Computed values

RPA@r2SCAN predicts that PdNiGe2Si2 [R-3m] has a formation energy per atom of -0.09 eV per atom.
r2SCAN meta-GGA predicts that tetragonal Pb₃HgSe₄ [P4/mmm] (remark: without LO-TO splitting) has a maximum zone-center phonon frequency (no LO-TO splitting) of 158 cm^-1.
DFT (PBEsol) predicts that orthorhombic LaNi₂As₂ [Fmmm] has an electronic DOS in a window of about ±0.4 eV centered on the Fermi energy of 0.510 states/eV per atom.
PET-OMat-S (machine-learned potential) gives rhombohedral RbScTe₂ [R3̄m] (+0.5% [11̄00] uniaxial strain) a mean atomic volume of 34.9 A^3/atom.
DFT (PBEsol) gives Ba3Ca [I4/mmm] (on the lattice of Ba3Sr) a calculated VBM–CBM gap of 0.00 eV.
r2SCAN+D3(BJ) predicts that LuBrI2 [P21/m] (-1.5% biaxial strain in the (010) plane) has a calculated VBM–CBM gap of 2.87 eV.
r2SCAN meta-GGA predicts that trigonal Sc₂SSeH₂ [P3̄m1] has a mean atomic volume of 13.3 A^3/atom.
HSE06 hybrid DFT gives Tl3InF4 [I4mm] (remark: doubtful: it includes the strain energy of another functional's geometry) a formation energy referenced to the P4/nmm phases of TlF and InF of -3.227 meV per atom.
PET-OMAD-S (machine-learned potential) predicts that orthorhombic Hf₂TaNbGe₂ [Immm] (+3% [001]/[010] shear strain) (remark: without LO-TO splitting) has a maximum zone-center phonon frequency (no LO-TO splitting) of 262 cm^-1.
r2SCAN meta-GGA gives tetragonal ordered Sn₀.₈₇₅Ge₀.₁₂₅ [I4̄2m] a mean atomic volume of 26.5 A^3/atom.
DFT (PBEsol) predicts that In2Al3PAs4 [I-4m2] (+3.6% shear strain between [001] and [100]) (remark: doubtful) has a mean high-frequency relative permittivity of 10.99 and a mean long-wavelength refractive index of 3.315.
vdW-DF3-opt1 gives orthorhombic N [C222₁] (at 2 GPa) a lowest q = 0 optical phonon frequency ν_opt (minus sign if imaginary) of 60.23 cm^-1.